Simulation summary

Crystal & Space group & System & Method & Remark & Axial ¹⁸⁷Re hyperfine coupling b (A∥ = a + 2b) [MHz] \\
\hline
IGZO & P2/m & substitutional rhenium impurity at the gallium site ($\mathrm{Re_{Ga}}$), Ga and Zn ordered in rows, charge +3, spin 1/2, about Cs symmetry, nucleus: Re with 5 O at 1.79 to 2.08 Å, part of the defect and with the most spin & DD-PBE0 on HSE06 geometries & transition-metal guests' couplings missed their lab check; the orbital term is left out, and may be large & -228 \\